DFT results

formula; space group; method; result
Au4Cu3; I4/mmm; r²SCAN; enthalpy of formation -0.03 eV atom⁻¹
BaCu2P4; Fddd; HSE06; computed energy band gap 0.73 eV